At the vdW-DF-cx level, K2CdI2F2 in I4/mmm shows a formation energy of -1.8 eV per atom.

At the r²SCAN level, CsThAu4 in P6/mmm shows a formation energy of -0.6 eV per atom.

According to r²SCAN, HgSO4 in Pmn21 has a formation energy of -1.1 eV per atom. In experiments on it, the formation enthalpy is -704.17 kJ/mol (298 K).

At the HSE06+D3 level, ThZnAsN in P4/nmm shows a formation energy of -1.3 eV per atom.

According to PBE, BaScGe in I4/mmm has a formation energy of -0.6 eV per atom.

According to r2SCAN+rVV10, YPd2P2 in I4/mmm has a formation energy of -1.0 eV per atom.

At the PBE level, Hf2Be2I in P-6m2 shows a formation energy of -0.2 eV per atom.

At the r²SCAN level, Sc2SnC MAX phase shows a formation energy of -0.8 eV per atom.

At the r2SCAN+rVV10 level, CsBaF3 in Pnma shows a formation energy of -3.6 eV per atom.

At the r²SCAN level, Na13C6H6Cl13 in Cccm shows a formation energy of -1.4 eV per atom.

According to r²SCAN, ScRhV2O8 in C2/m has a formation energy of -2.5 eV per atom.

At the r²SCAN level, Sm2Bi4O9 in Ibam (nonmagnetic calculation) shows a formation energy of -2.1 eV per atom.